DFT results

r2SCAN+rVV10 on rev-vdW-DF2 geometries predicts that an ordered monolayer of the thiol C11H24S (R-SH → RS* + ½ H2, R = undecyl) on bare (111)-oriented copper surface (3.64 molecules per nm², 1 per cell) (remark: not checked against measurements) has a work function of the bare surface of 4.95 eV.